Calculated properties

According to DFT-PBEsol, a (100)-oriented surface of tetragonal Ga2Ta3 (P4/mbm, no. 127) (10.2 Å slab) has a mean nearest-neighbour distance of 2.584 Å, a film thickness measured between the outermost atomic centers of 9.056 Å and a min. internuclear distance of 2.469 Å.
According to r2SCAN+rVV10, a (11-20)-oriented surface of theta-TaN (P-6m2, no. 187) (13.2 Å slab) (remark: doubtful: it includes the strain energy of another functional's geometry) has a γ_surf of 3.8 J m-2.
At the DFT-PBE level, Mn substituting for Mo in TaMo (Cmmm) (25% Mn) shows a lattice parameter a of 3.200 Å, a b of 4.623 Å, a length of lattice vector c of 4.416 Å, a mean dopant–neighbour distance over the 8 closest atoms of 2.769 Å and a volumetric strain based on volume per atom of -3.121 %.
At the DFT-PBE level, a (001)-oriented surface of tetragonal MnGaGe (P4/nmm, no. 129) (11.7 Å slab) shows an electron work function of 4.7 eV.
According to DFT-PBE, the (0001) surface of hcp Pd (P63/mmc) (4.6 Å film) has a mean nearest-neighbour distance of 2.768 Å, a film thickness measured between the outermost atomic centers of 2.302 Å and a min. internuclear distance of 2.768 Å.
At the DFT-PBE level, a nanosheet of ordered In0.5Ga0.5Se shows a calculated widest band gap in the vicinity of the Fermi level of 1.367 eV and a calculated HOMO-LUMO gap of 1.367 eV.
At the DFT-PBEsol level, rhombohedral ScGaIn2O6 (R3, no. 146) shows a volume per atom of 12 Å³ per atom.
At the HSE06@PBE level, Sn2SiGeO8 (P1) shows a calculated band gap Eg of 4.5 eV.
According to DFT-PBEsol, a neutral Pd vacancy in Co2Pd (Immm) (27-atom cell, Co-rich) has a defect formation energy of 2.2 eV.
According to DFT-PBEsol, Sc4InN5 (Immm) has a lowest ω_opt(Γ) (< 0 if imaginary) of 119.0 cm^-1.
According to DFT-HSE06, the point defect O(N) (site 2 of 8) in monoclinic Ge2SiN4 (Pm, no. 6) (O doping level: 12.5%) has a calculated widest band gap in the vicinity of the Fermi level of 2.078 eV, a calculated HOMO-LUMO gap of 0.692 eV, a total spin magnetic moment of the cell of 0.990 μB and a largest on-site spin moment of 0.347 μB.
At the optB88-vdW level, S substituting for Se (next to 3 Mo) in WMoSe2Te2 (P3m1) (1 in 8) shows a calculated widest band gap in the vicinity of the Fermi level of 0.676 eV and a calculated HOMO-LUMO gap of 0.676 eV.